DFT results

surface reaction CHCHCHCH(CH)O_ads → CHCHCHCH(C)O_ads + H_ads on single-crystal Mo(111)
functional: harmonic transition-state theory on r²SCAN+rVV10//rev-vdW-DF2
remark: the same calculation in rev-vdW-DF2 missed its lab check on barriers
log10 k_f(200 °C) in s⁻¹: 11.3
log10 k_f(300 °C) in s⁻¹: 11.6
log10 k_f(400 °C) in s⁻¹: 11.9
log₁₀(k_−1/s⁻¹), reverse step, per site with θ = 1 for each reacting adsorbate, T = 300 °C: 4.5

the reaction cyclo[C(C(C)(CH3))CHCC(C)CHCH]* + O* → cyclo[C(C(C)(CH2))CHCC(C)CHCH]* + OH* on Ru(10-11)
functional: harmonic transition-state theory on r²SCAN+rVV10//rev-vdW-DF2
remark: the same calculation in rev-vdW-DF2 missed its lab check on barriers
log10 of the forward reaction rate per site in s⁻¹ at unit coverages and 200 °C: -4.0
log10 of the forward reaction rate per site in s⁻¹ at unit coverages and 300 °C: -1.1
log10 of the forward reaction rate per site in s⁻¹ at unit coverages and 400 °C: 1.0
log₁₀(k_−1/s⁻¹), reverse step, per site with θ = 1 for each reacting adsorbate, T = 300 °C: 3.3